We ran rev-vdW-DF2 on SiH₃N(CH₃)₂ on Si-terminated tetragonal WSi₂(112) with 14.5 preadsorbed F atoms per nm² (slab area 1.24 × 10⁻¹⁴ cm² per cell) (remark: the surface itself rearranges; the layer rearranges into a higher form than its reference, and a lower one may exist; the layer has a lower arrangement that the search missed; may include a further rebuilding of the surface) and found that its shortest N-Si distance (adsorbate N, surface Si) is 2.07 Å, its C–N bond distance in the adsorbate is 1.51 Å, its N–Si bond distance in the adsorbate is 1.86 Å and its Si–H bond distance in the adsorbate is 1.48 Å.